First-principles data

## perovskite phase of KTaO3, (001)-oriented film under +2% biaxial strain, Amm2 phase, pseudocubic axes with a ≤ b
r2SCAN+rVV10 results
remark: not checked against measurements; the cell is polar, so this may be a frozen ferroelectric's response; the soft mode is very sensitive to the pseudopotentials
polarization P from ionic displacements and formal charges: 19.8 μC/cm2

## amorphous In-Zn-O with In:Zn = 1:3, O atom (bonded to 3 In and 1 Zn at 2.04 to 2.26 Å), defect-free, melt-quenched sample 4
HSE06 on r2SCAN geometries results
remark: such values missed their lab check; a learned potential made the glass
C_Q (e²qQ/h) of ¹⁷O: 2.59 MHz

## thermal ALD of RhSi on Si-terminated MnP-type RhSi(011) (axes b < a < c) from [RhCl(CO)2]2, then SiH4, then H2, doses: 10 Pa for 2 s then 100 Pa for 10 s then 100 Pa for 10 s, with 5 s purges
a mean-field microkinetic model on optB88-vdW//rev-vdW-DF2 (worse than guessing on published processes) results
remark: this model missed its lab check; growth from the precursor alone may be false; the model has no sink for the precursor's carbon, so any that stays limits growth; no sign that the precursor is stable; some by-products' volatility is assumed; saturation is unsure, as dense layers rebuild the surface; a dose's limit may be the assumed depth at some temperatures
maximum deposition temperature within the ALD window, scanned from 50 to 400 °C: 350 °C

## InGaZnO4 (amorphous, low density, 4.75 g/cm³), Ga atom (bonded to 4 O; 3.96 Å from the defect) at an O vacancy holding two H (charge +2; as one H on metal and a hydroxyl; the missing O was bonded to 2 In and 1 Zn; nearest metals In at 2.0 Å, Zn at 2.5 Å, Zn at 2.8 Å, Zn at 3.7 Å and Ga at 4.0 Å)
HSE06 on r2SCAN geometries results
remark: such values missed their lab check; a learned potential made the glass; includes a lasting rearrangement of the glass; the sign means little, as η is near 1
C_Q (e²qQ/h) of ⁷¹Ga: 22.7 MHz

## amorphous HfAl2O5, reaction Al-O + HF → Al-F + H-O of one molecule with one Al-O bond, at one 1.74 Å bond picked as typical, with the attacked Al bonded to 4 O, and the leaving O to 3 Al at angles of 111° and 133° to the bond
r2SCAN+rVV10 results
remark: this method missed its lab check on reaction energies; a learned potential made the glass; other bonds change too; the search is unsure in glasses with a metal; the molecule splits at another bond first; the attacked bond doesn't fully break
ΔrG at 25 °C and gas partial pressures of 1 bar each: 0.21 eV
ΔrG at 400 °C and gas partial pressures of 1 bar each: 0.83 eV
ΔrG at 900 °C and gas partial pressures of 1 bar each: 1.63 eV

## clean Ru(0001), C atom (bonded to 3 H and S) of intact adsorbed MeSH, coverage 0.99 × 10¹⁴ cm⁻²
r2SCAN+rVV10 results
remark: at best metastable, as a reacted form is lower
d_C-H: 1.09 Å
d_C-S: 1.82 Å
vertical offset Δz from the highest non-H atom of the pre-adsorption surface: 3.2 Å

## hydroxylated anatase TiO2(001), with 4.7 terminal OH per nm², Ti atom (in Cl2Ti; bonded to 2 Cl, and to 2 O of the surface) of the adsorbed product of the step O-H* + O-TiCl3* → (O)2TiCl2* + HCl (earlier: TiCl4 binds at O-H and loses Cl as HCl), coverage 0.78 per nm²
PBEsol ΔSCF on r2SCAN+rVV10 geometries results
remark: not checked against measurements; the real surface's full reconstruction is left out; the product may have lower forms; less sure for a transition metal in a compound
Ti 2p3/2 binding energy shift relative to Ti bonded to 4 Cl in gas-phase TiCl4: -1.83 eV

## CH3-terminated amorphous SiO2 (4.1 Si-CH3 nm⁻²), Al atom (in C2H6Al; bonded to 2 C, and to O of the surface) of reacted AlMe3 (split into C2H6Al (on O) and CH3 (on Si)), coverage 0.69 × 10¹⁴ cm⁻²
PBEsol ΔSCF on r2SCAN+rVV10 geometries results
remark: its lab check passed, but had no case like this; one small patch, and a learned potential made the glass; its calibration, in a metal, may not carry over; other products may be lower
Al 2p3/2 XPS binding energy referred to the vacuum level of the surface before adsorption and calibrated to a single measured peak: 79.11 eV